[DFT-LDA] CoNiB₂ (Amm2, #38), biaxially strained by +1.5% in the (001) plane: density of states within about 0.2 eV of the Fermi level = 0.527 states/eV per atom, mean Fermi velocity = 3.259 10⁵ m/s
[DFT (PBEsol)] alpha-ThSi₂: density of states within about 0.2 eV of the Fermi level = 0.718 states/eV per atom, shear modulus (Hill average) = 53.43 GPa, Young's modulus (Hill average) = 139.0 GPa, elastic constant C11 = 173.6 GPa, elastic constant C12 = 88.32 GPa, elastic constant C13 = 87.77 GPa
[r2SCAN meta-GGA] Hg3Mg3SeTe5 (P3m1): volume = 33.4 Å³ per atom
[DFT (PBE)] CsTlHfF₆ (P3m1, #156): formation energy = -3.17 eV per atom